Computed values

Q: What does LAK give for WVTaN3 (space group Amm2) (at 3 gigapascals)?
A: The near-Fermi-level density of states (DOS, window half-width ≈ 0.2 eV) is 0.416 states/eV per atom.

Task: estimate the PBEsol result for HfS2 (hafnium disulphide) (space group P2_1/c).
Answer: density ρ 6.889 g cm⁻³, mean NN distance 2.514 Å, a 5.989 Å, cell length b 6.314 Å, lattice parameter c 6.261 Å and angle β between the conventional lattice vectors a and c 98.85 °
When HfS2 (P-3m1) is measured, the density is 6.03 g/cm³.

Q: What does HSE06 give for InGaPAs (space group R3m) (+2.4% biaxial strain in the (0001) plane, other dimensions held)?
A: The calculated direct gap E_g,dir is 0.682 eV.

Q: What does PET-OMAD-S (machine-learned potential) give for Cu2SrSb2 (space group P4/nmm) ((001) biaxial strain, ε = -0.5%)?
A: The energy difference ΔE with respect to the unstrained lattice is 0.336 meV atom⁻¹ and the direction-averaged in-plane stress σ_ip (positive for tension) is -0.507 GPa.